DFT results

harmonic transition-state theory on RPBE//rev-vdW-DF2 gives the reaction Rh(cod)(Cp)* → Rh(cyclo[CCHCHCHCH])(cod)* + H* on Rh(111) precovered with 1.3 (Cp) per nm² (1.57 nm² cell, cod: 1,5-cyclooctadiene) (remark: any barrier to entering the layer is left out; may be too fast, as any rise to the separated fragments isn't counted) a log10(reaction probability per collision from the gas) at 300 °C, site blocking by the layer ignored of -13.0.